Computed values

We ran rev-vdW-DF2 on Rh(acac)(CO)2 on Rh(211) (acac: acetylacetonate) (remark: some starts fell apart, so it may be short-lived) and found that its maximum Rh-C bond length within the adsorbate is 2.01 Å.